NaLiSe (space group No. 131) by HSE06 → formation energy -1.22 eV/atom
Zr2PtS4Se2 (space group No. 156) by HSE06+D3(BJ) → calculated band gap 0.58 eV
Zn4S3Te (space group No. 160), -4.5% uniaxial strain along [0001] by PET-OMAD-S (machine-learned potential) (remark: without LO-TO splitting) → highest zone-center phonon frequency 353 cm-1
Zr3Si (space group No. 139) by WC → density of states within about 0.2 eV of the Fermi level 1.018 states/eV per atom, mean Fermi velocity 3.036 10⁵ m/s